DFT results

| crystal | symmetry | theory | calculated smallest direct gap [eV] |
|---|---|---|---|
| Mo2SeTe3 | P3m1 | GW (G₀W₀@PBEsol) | 1.210 |
| SnGe$_{4}$SiN$_{8}$ | Pm | HSE06@PBE | 3.296 |